Relaxed structures from a DFT study of randomly placed Cl atoms on Si sites in NiSi (Pnma); 3.1 per 100 lattice sites, or 6% of the Si sites

They can include metastable forms, forms that only their symmetry keeps from distorting, and reference structures, such as a clean host or a free molecule. Many lattices were held, and may come from another functional. Learned potentials proposed many of the starting structures, and made any amorphous part.

A periodic cell (6 Cl, 96 Ni and 90 Si atoms), relaxed in PBEsol with the lattice free:
192
Lattice="-0.0075 6.6178 -11.2492 -10.3209 -6.6369 -5.6425 -10.3002 6.6233 5.621" pbc="T T T"
Ni -10.402 -0.86 -15.148
Si -11.981 0.818 -14.566
Si -13.799 2.489 -13.632
Si -8.736 2.5 -13.609
Ni -10.29 0.833 -13.055
Ni -15.434 4.107 -13.038
Ni -5.127 4.099 -13.023
Ni -10.291 4.168 -13.044
Ni -7.688 4.074 -12.353
Ni -12.842 0.81 -12.348
Ni -7.747 0.764 -12.328
Ni -12.852 4.155 -12.347
Si -11.25 -0.863 -11.764
Si -11.278 2.488 -11.785
Si -16.439 5.781 -11.786
Si -6.092 2.453 -11.683
Si -6.11 5.741 -11.734
Si -11.263 5.78 -11.695
Si -9.408 0.809 -10.863
Si -14.529 4.102 -10.858
Si -9.416 4.102 -10.875
Si -9.414 -2.51 -10.781
Si -14.492 0.805 -10.786
Si -4.23 4.096 -10.814
Ni -18.24 5.766 -10.28
Ni -12.93 -0.869 -10.22
Ni -7.823 -0.833 -10.179
Ni -12.935 2.499 -10.198
Ni -7.749 2.488 -10.207
Ni -7.86 5.628 -10.24
Ni -12.942 5.792 -10.199
Ni -2.634 5.789 -10.189
Ni -10.427 2.446 -9.651
Ni -5.159 5.709 -9.565
Ni -15.424 5.77 -9.615
Ni -10.366 -4.165 -9.502
Ni -10.366 -0.827 -9.536
Ni -15.478 2.396 -9.547
Ni -5.218 2.482 -9.473
Ni -10.353 5.764 -9.514
Si -11.962 -2.503 -8.915
Si -11.999 0.792 -8.934
Si -6.768 0.785 -8.932
Si -11.972 4.143 -8.904
Si -1.676 4.118 -8.89
Cl -16.928 4.206 -8.903
Si -6.766 4.159 -8.895
Cl -16.979 7.331 -8.887
Si -11.934 7.409 -8.872
Cl -6.556 7.452 -8.902
Si -13.82 -0.837 -8.001
Si -8.667 -0.844 -7.985
Si -13.814 2.468 -7.984
Cl -8.902 2.458 -8.007
Si -3.519 2.479 -7.962
Si -13.772 5.789 -7.975
Si -8.688 5.751 -7.988
Si -3.49 5.777 -7.981
Si -13.834 9.075 -7.964
Si -8.693 9.143 -7.997
Si -19.139 5.744 -7.921
Ni -10.27 -2.503 -7.399
Ni -10.325 0.702 -7.377
Ni -15.435 0.843 -7.399
Ni -5.109 0.802 -7.371
Ni -5.101 4.161 -7.357
Ni -10.225 7.466 -7.395
Ni -10.273 10.772 -7.37
Ni -15.377 4.147 -7.263
Ni -10.306 4.211 -7.348
Ni -15.389 7.392 -7.261
Ni -5.05 7.48 -7.261
Ni -12.861 -2.494 -6.71
Ni -7.685 -2.497 -6.715
Ni -12.855 0.803 -6.712
Ni -7.628 0.779 -6.7
Ni -18.067 4.119 -6.657
Ni -12.836 4.114 -6.691
Ni -2.543 4.122 -6.67
Ni -7.725 7.434 -6.706
Ni -12.829 7.451 -6.673
Ni -12.842 10.742 -6.684
Ni -7.69 10.728 -6.689
Ni -7.579 4.271 -6.64
Si -11.252 -4.144 -6.109
Si -11.252 -0.876 -6.084
Si -6.129 -0.827 -6.113
Si -11.267 2.449 -6.137
Si -16.399 2.476 -6.06
Si -6.083 2.488 -6.099
Si -11.231 5.819 -6.09
Si -11.235 9.1 -6.093
Si -11.262 12.419 -6.089
Si -16.398 5.767 -5.991
Si -6.055 5.834 -6.019
Si -6.103 9.107 -6.046
Si -9.418 -5.803 -5.183
Si -14.548 -2.46 -5.205
Si -9.378 -2.477 -5.184
Si -14.547 0.815 -5.195
Si -9.367 0.778 -5.231
Si -4.24 4.14 -5.151
Si -9.36 4.171 -5.215
Si -9.362 7.439 -5.173
Si -9.4 10.75 -5.185
Si -4.263 0.828 -5.141
Si -14.511 4.118 -5.127
Si -14.533 7.442 -5.13
Ni -12.941 -4.133 -4.589
Ni -7.851 -4.113 -4.608
Ni -12.949 -0.835 -4.593
Ni -7.779 -0.842 -4.564
Ni -18.106 2.448 -4.563
Ni -12.93 2.444 -4.598
Ni -7.743 2.48 -4.609
Ni -2.647 2.487 -4.554
Ni -12.92 5.806 -4.591
Ni -12.93 9.088 -4.568
Ni -7.85 9.073 -4.584
Ni -7.781 5.801 -4.534
Ni -10.383 2.457 -4.038
Ni -10.374 -4.131 -3.902
Ni -15.52 -0.829 -3.897
Ni -10.343 -0.823 -3.883
Ni -5.256 -0.818 -3.851
Ni -15.528 2.446 -3.892
Ni -5.228 2.494 -3.858
Ni -15.505 5.775 -3.854
Ni -10.343 5.794 -3.877
Ni -5.191 5.814 -3.854
Ni -10.367 9.091 -3.89
Si -11.97 -2.472 -3.307
Si -6.822 -2.523 -3.289
Si -17.13 0.817 -3.261
Si -11.964 0.798 -3.295
Si -6.759 0.79 -3.288
Si -17.131 4.115 -3.309
Si -11.937 4.134 -3.344
Si -6.77 4.178 -3.288
Si -11.964 7.444 -3.265
Si -6.821 7.472 -3.273
Si -1.653 0.859 -3.245
Si -13.834 -0.817 -2.374
Si -8.621 -0.841 -2.356
Si -18.98 2.466 -2.361
Si -13.809 2.464 -2.437
Cl -8.895 2.49 -2.385
Si -3.519 2.489 -2.353
Si -13.789 5.779 -2.398
Si -3.538 -0.823 -2.315
Si -8.647 5.829 -2.342
Si -8.698 9.063 -2.348
Ni -15.419 0.842 -1.792
Ni -15.474 4.114 -1.814
Ni -5.107 4.158 -1.756
Ni -10.276 10.681 -1.753
Ni -10.291 0.718 -1.717
Ni -5.114 0.847 -1.726
Ni -10.286 4.234 -1.69
Ni -10.278 7.455 -1.746
Ni -12.773 4.09 -1.221
Ni -18.022 0.82 -1.074
Ni -2.539 0.845 -1.058
Ni -12.839 0.852 -1.095
Ni -12.868 7.43 -1.056
Ni -7.611 0.757 -1.022
Ni -7.618 4.251 -1.039
Ni -7.683 7.482 -1.046
Si -16.441 2.443 -0.484
Si -6.109 2.515 -0.472
Si -6.083 5.832 -0.461
Si -11.217 2.451 -0.444
Si -11.252 5.826 -0.435
Si -11.262 9.074 -0.435
Si -14.535 0.841 0.4
Si -4.207 0.842 0.448
Cl -14.264 4.151 0.428
Si -9.341 0.802 0.472
Si -9.351 4.18 0.465
Si -9.388 7.444 0.464
Ni -7.844 2.56 1.002
Ni -12.893 2.377 1.121
Ni -7.766 5.832 1.085
Ni -12.906 5.885 1.133
Ni -15.522 2.459 1.743
Ni -10.358 2.501 1.74
Ni -5.156 2.581 1.699
Ni -10.354 5.783 1.763
Si -6.817 4.145 2.342
Si -11.954 4.135 2.378
Si -8.653 5.788 3.282
Ni -10.263 7.44 3.877

A periodic cell (6 Cl, 96 Ni and 90 Si atoms), relaxed in PBEsol with the lattice free:
192
Lattice="-0.0099 -0.0188 -11.2067 -10.2465 -10.0483 -0.0253 -10.2459 10.0474 0.0073" pbc="T T T"
Si -14.44 -2.522 -10.87
Si -14.451 -5.885 -10.794
Si -9.331 -5.87 -10.752
Si -9.336 0.844 -10.76
Si -9.353 -2.488 -10.73
Si -4.202 -2.515 -10.746
Si -14.433 0.831 -10.687
Si -4.188 0.816 -10.735
Si -19.542 0.861 -10.696
Si -14.447 4.208 -10.705
Si -9.322 4.153 -10.746
Si -9.296 7.453 -10.7
Ni -12.822 -4.194 -10.225
Ni -7.75 -4.159 -10.177
Ni -12.852 -0.858 -10.245
Ni -2.608 -0.861 -10.15
Ni -7.744 -0.827 -10.157
Ni -7.728 2.483 -10.16
Ni -2.609 2.501 -10.155
Ni -7.718 -7.505 -10.127
Ni -12.866 2.526 -10.145
Ni -12.863 5.844 -10.146
Ni -7.72 5.78 -10.142
Ni -18.007 -0.843 -10.03
Ni -15.454 -4.163 -9.632
Ni -10.299 -7.537 -9.477
Ni -10.315 -4.206 -9.501
Ni -5.171 -4.156 -9.463
Ni -15.434 -0.926 -9.488
Ni -5.171 -0.852 -9.469
Ni -10.317 -0.782 -9.474
Ni -10.304 2.497 -9.472
Ni -5.15 2.489 -9.463
Ni -10.312 5.8 -9.452
Ni -10.28 9.173 -9.46
Ni -15.396 2.527 -9.404
Si -11.785 -2.506 -8.996
Si -11.869 -5.891 -8.916
Si -6.742 -5.825 -8.91
Si -17.065 -2.574 -8.876
Si -6.782 -2.499 -8.883
Si -16.998 0.843 -8.857
Si -6.754 0.823 -8.881
Si -1.639 0.819 -8.904
Si -11.899 0.856 -8.902
Si -6.735 4.137 -8.879
Si -11.906 4.167 -8.865
Si -11.882 7.509 -8.896
Si -8.591 -7.527 -7.977
Si -8.62 -4.158 -8.005
Si -3.486 -0.862 -7.956
Si -8.607 2.49 -7.96
Si -8.62 5.784 -7.955
Cl -13.976 -4.125 -7.937
Si -18.864 -0.867 -7.896
Cl -13.95 -0.944 -7.862
Si -8.627 -0.838 -7.943
Si -13.719 2.5 -7.897
Si -3.457 2.493 -7.923
Si -13.735 5.869 -7.935
Ni -10.194 -9.219 -7.426
Ni -10.235 -5.854 -7.398
Ni -10.222 -2.506 -7.362
Ni -5.081 -2.499 -7.365
Ni -10.21 0.841 -7.354
Ni -5.076 0.806 -7.355
Ni -10.212 4.138 -7.362
Ni -10.208 7.478 -7.39
Ni -15.35 0.904 -7.286
Ni -5.092 4.054 -7.293
Ni -15.321 4.22 -7.335
Ni -15.433 -2.529 -7.216
Ni -7.618 -5.815 -6.777
Ni -7.663 -2.517 -6.668
Ni -17.885 0.843 -6.666
Ni -7.653 0.831 -6.667
Ni -2.523 0.782 -6.683
Ni -7.646 4.138 -6.672
Ni -12.768 4.193 -6.661
Ni -7.646 7.427 -6.676
Ni -12.768 7.527 -6.672
Ni -12.659 -5.949 -6.639
Ni -12.677 -2.471 -6.581
Ni -12.711 0.87 -6.623
Si -0.925 -0.863 -6.156
Si -11.21 -7.624 -6.144
Si -11.213 -4.151 -6.1
Si -6.044 -4.151 -6.08
Si -11.158 -0.824 -6.054
Si -6.065 -0.849 -6.084
Si -16.318 2.545 -6.085
Si -11.194 2.507 -6.071
Si -6.047 2.45 -6.054
Si -11.185 5.825 -6.104
Si -16.372 -0.831 -6.035
Si -6.059 5.764 -6.024
Si -14.386 -5.953 -5.162
Cl -9.186 -5.832 -5.185
Si -19.585 0.823 -5.211
Si -14.445 4.225 -5.152
Si -9.336 4.154 -5.154
Si -9.372 7.43 -5.215
Si -9.348 -2.502 -5.126
Si -4.2 -2.511 -5.148
Si -9.332 0.843 -5.137
Si -4.191 0.806 -5.14
Si -14.435 0.861 -5.118
Si -14.424 -2.552 -5.037
Ni -7.769 -7.517 -4.565
Ni -12.847 -4.23 -4.551
Ni -18.077 -1.019 -4.642
Ni -2.601 -0.864 -4.551
Ni -7.734 -0.834 -4.551
Ni -7.737 2.488 -4.551
Ni -7.757 5.788 -4.563
Ni -12.858 5.857 -4.56
Ni -7.712 -4.093 -4.505
Ni -12.859 -0.79 -4.533
Ni -2.584 2.429 -4.525
Ni -12.859 2.542 -4.524
Ni -10.36 9.138 -4.031
Ni -10.348 -7.647 -3.874
Ni -15.383 -4.326 -3.894
Ni -5.177 -4.167 -3.867
Ni -15.415 -0.893 -3.881
Ni -5.167 -0.851 -3.864
Ni -10.293 -0.812 -3.861
Ni -10.296 2.514 -3.863
Ni -5.159 2.472 -3.851
Ni -15.404 2.627 -3.909
Ni -10.303 5.823 -3.871
Ni -10.357 -4.128 -3.833
Si -16.945 -2.637 -3.367
Si -11.879 -5.913 -3.3
Si -6.771 -5.838 -3.26
Si -11.881 -2.491 -3.314
Si -6.766 -2.48 -3.255
Si -6.758 0.821 -3.274
Si -11.892 0.861 -3.267
Si -6.765 4.136 -3.265
Si -11.885 4.202 -3.269
Si -11.888 7.495 -3.272
Si -1.619 0.778 -3.244
Cl -16.812 0.853 -3.142
Si -13.694 -4.253 -2.356
Cl -19.123 -0.841 -2.437
Si -8.614 5.795 -2.358
Si -8.708 -7.424 -2.342
Si -8.623 -4.167 -2.312
Si -3.487 -0.853 -2.338
Si -13.727 -0.813 -2.333
Si -8.621 -0.82 -2.332
Si -8.61 2.503 -2.341
Si -3.458 2.457 -2.329
Si -13.716 2.586 -2.328
Si -13.734 5.883 -2.342
Ni -15.225 -2.629 -1.874
Ni -10.228 -5.812 -1.762
Ni -10.201 0.868 -1.758
Ni -5.056 4.112 -1.763
Ni -10.19 -9.176 -1.669
Ni -10.203 -2.479 -1.746
Ni -5.085 -2.503 -1.748
Ni -5.076 0.818 -1.748
Ni -15.316 4.236 -1.732
Ni -10.204 4.174 -1.745
Ni -10.212 7.442 -1.689
Ni -15.188 0.99 -1.648
Ni -12.75 -5.916 -1.091
Ni -12.733 -2.517 -1.134
Ni -7.652 -2.487 -1.054
Ni -7.638 0.844 -1.065
Ni -2.49 0.788 -1.052
Ni -12.757 0.879 -1.07
Ni -7.627 4.138 -1.061
Ni -12.761 4.24 -1.05
Ni -7.601 7.317 -1.097
Ni -12.755 7.537 -1.058
Ni -7.624 -5.86 -1.047
Ni -17.878 1.191 -1.014
Cl -16.716 -0.827 -0.648
Si -11.151 -7.526 -0.482
Si -11.179 -4.164 -0.513
Si -6.057 -4.161 -0.472
Si -11.177 -0.808 -0.51
Si -6.048 -0.831 -0.467
Si -11.187 2.529 -0.471
Si -6.024 2.483 -0.462
Si -6.017 5.813 -0.533
Si -0.912 -0.87 -0.433
Si -16.2 2.602 -0.365
Si -11.158 5.841 -0.448

A periodic cell (6 Cl, 96 Ni and 90 Si atoms), relaxed in PBEsol with the lattice free:
192
Lattice="5.1366 0.0076 -11.2156 10.2807 6.6447 5.6066 5.1472 -13.3117 0.0139" pbc="T T T"
Si 6.031 -2.493 -10.744
Ni 7.666 -7.439 -10.173
Ni 7.649 -4.121 -10.156
Ni 7.641 -0.853 -10.151
Ni 10.19 -10.841 -9.448
Ni 10.177 -7.393 -9.412
Ni 10.238 -4.126 -9.445
Ni 5.049 -0.858 -9.436
Si 8.641 -9.135 -8.933
Si 13.758 -9.149 -8.86
Si 8.629 -5.773 -8.878
Si 8.636 -2.483 -8.865
Si 8.635 0.775 -8.852
Si 6.799 -7.468 -7.997
Si 11.947 -0.845 -7.952
Si 11.902 -10.85 -7.927
Si 11.912 -7.458 -7.895
Si 6.772 -4.161 -7.948
Si 11.941 -4.125 -7.945
Si 6.775 -0.841 -7.941
Ni 10.331 -9.159 -7.392
Ni 15.483 -5.794 -7.367
Ni 10.331 -5.746 -7.365
Ni 5.173 -2.514 -7.369
Ni 5.178 0.8 -7.355
Ni 15.433 -9.103 -7.323
Ni 10.322 -2.493 -7.337
Ni 10.296 0.709 -7.279
Ni 7.805 -9.128 -6.782
Ni 12.907 -9.193 -6.677
Ni 7.754 -5.818 -6.678
Ni 12.919 -5.772 -6.67
Ni 7.753 -2.505 -6.671
Ni 7.756 0.829 -6.663
Ni 12.895 -2.487 -6.646
Ni 12.966 0.724 -6.608
Ni 12.953 4.2 -6.642
Si 9.383 -7.453 -6.154
Si 9.396 -10.813 -6.073
Si 14.468 -7.466 -6.126
Si 14.514 -4.135 -6.069
Si 4.176 -0.846 -6.098
Si 9.346 2.473 -6.053
Si 14.488 2.477 -6.072
Si 9.353 -4.144 -6.05
Si 9.344 -0.875 -6.027
Si 14.506 -0.859 -6.046
Si 14.475 5.817 -6.047
Si 11.21 -9.159 -5.195
Si 11.221 -5.799 -5.203
Si 16.328 -5.837 -5.184
Si 6.04 -2.495 -5.202
Si 6.048 0.826 -5.176
Si 11.21 4.159 -5.188
Cl 6.309 -9.145 -5.124
Si 6.066 -5.79 -5.138
Si 11.206 -2.503 -5.116
Si 16.375 -2.487 -5.121
Si 11.229 0.796 -5.102
Si 16.34 0.846 -5.145
Ni 12.845 -7.49 -4.592
Ni 17.946 -4.19 -4.584
Ni 7.657 -4.114 -4.555
Ni 2.508 -0.861 -4.561
Ni 7.651 2.475 -4.553
Ni 12.795 2.483 -4.577
Ni 7.71 -10.878 -4.5
Ni 17.971 -7.474 -4.528
Ni 7.716 -7.374 -4.537
Ni 12.819 -4.153 -4.548
Ni 7.703 -0.852 -4.549
Ni 12.808 -0.875 -4.509
Ni 10.203 -7.461 -4.013
Ni 15.295 -7.513 -3.975
Ni 5.036 -0.842 -3.958
Ni 10.254 -10.809 -3.857
Ni 15.391 -4.169 -3.881
Ni 5.099 -4.121 -3.854
Ni 15.375 -0.81 -3.868
Ni 10.252 2.508 -3.867
Ni 15.365 2.48 -3.863
Ni 5.024 -7.371 -3.83
Ni 10.275 -4.192 -3.845
Ni 10.225 -0.845 -3.811
Si 13.794 -9.208 -3.273
Si 8.675 -9.139 -3.311
Si 13.819 -5.782 -3.28
Si 18.961 -5.794 -3.278
Si 8.709 -2.557 -3.26
Si 3.464 -2.515 -3.254
Si 13.793 -2.509 -3.251
Si 3.469 0.812 -3.272
Si 13.758 0.826 -3.267
Si 8.69 0.873 -3.285
Si 13.774 4.104 -3.278
Si 8.636 -5.767 -3.25
Si 6.767 -7.423 -2.388
Si 17.099 -4.147 -2.397
Cl 6.621 -0.87 -2.377
Si 1.632 -0.844 -2.35
Si 11.934 2.489 -2.351
Si 6.776 -10.855 -2.349
Cl 11.693 -7.483 -2.349
Cl 16.818 -7.458 -2.328
Si 6.809 -4.164 -2.327
Si 11.976 -4.164 -2.312
Si 11.943 -0.839 -2.31
Si 6.81 2.487 -2.301
Ni 5.169 -9.137 -1.78
Ni 15.436 -2.483 -1.762
Ni 15.468 0.814 -1.763
Ni 10.296 -9.225 -1.692
Ni 5.187 -5.767 -1.721
Ni 10.309 -5.719 -1.674
Ni 15.464 -5.694 -1.681
Ni 5.153 -2.577 -1.697
Ni 10.361 -2.513 -1.72
Ni 10.334 0.818 -1.723
Ni 5.145 0.877 -1.744
Ni 10.303 4.064 -1.685
Ni 7.798 -9.101 -1.216
Ni 2.582 0.8 -1.051
Ni 12.982 -9.18 -1.014
Ni 7.762 -5.846 -1.036
Ni 12.954 -5.803 -1.012
Ni 18.091 -5.74 -1.023
Ni 7.827 -2.563 -1.011
Ni 2.596 -2.481 -1.042
Ni 12.933 -2.486 -1.021
Ni 7.83 0.83 -1.034
Ni 12.885 0.846 -1.047
Ni 12.947 4.048 -1.006
Si 9.319 -10.843 -0.482
Si 4.21 -7.429 -0.473
Si 14.465 -0.785 -0.471
Si 9.371 -7.465 -0.424
Si 14.509 -7.481 -0.416
Si 4.208 -4.152 -0.414
Si 14.444 -4.159 -0.434
Si 9.362 -4.144 -0.412
Si 9.385 -0.857 -0.435
Si 4.201 -0.839 -0.44
Si 9.325 2.461 -0.44
Si 14.502 2.46 -0.448
Si 11.234 -9.178 0.441
Si 6.067 0.823 0.415
Si 6.035 -12.509 0.504
Cl 6.34 -9.152 0.457
Si 6.055 -5.808 0.49
Si 11.23 -5.819 0.52
Si 16.368 -5.824 0.509
Si 6.09 -2.502 0.486
Si 11.24 -2.498 0.479
Si 11.197 0.823 0.486
Si 11.207 4.123 0.497
Ni 7.669 -0.833 1.042
Ni 7.69 -10.94 1.126
Ni 12.797 -7.51 1.063
Ni 7.697 -7.389 1.138
Ni 7.676 -4.169 1.087
Ni 12.805 -4.149 1.113
Ni 12.813 -0.808 1.078
Ni 7.709 2.459 1.1
Ni 12.789 2.46 1.084
Ni 5.036 2.502 1.624
Ni 10.241 -7.525 1.76
Ni 15.375 -7.491 1.766
Ni 15.285 -4.273 1.814
Ni 10.264 -4.132 1.782
Ni 10.27 -0.863 1.769
Ni 5.108 -0.831 1.754
Ni 10.199 2.472 1.779
Si 8.668 4.189 2.327
Si 13.751 -5.865 2.364
Si 8.668 -5.794 2.362
Si 8.645 -2.488 2.356
Si 13.791 -2.474 2.352
Si 8.682 0.751 2.356
Si 13.776 0.862 2.375
Si 11.929 -7.515 3.29
Si 11.958 -4.139 3.31
Si 11.957 -0.834 3.294
Cl 6.565 2.444 3.253
Si 11.905 2.497 3.287
Ni 15.457 -5.877 3.893
Ni 10.349 -2.491 3.875
Ni 10.344 0.802 3.876
Ni 10.312 4.154 3.875
Ni 12.9 -5.84 4.549
Ni 12.94 -2.478 4.58
Ni 12.895 0.852 4.566
Si 14.481 -4.202 5.109
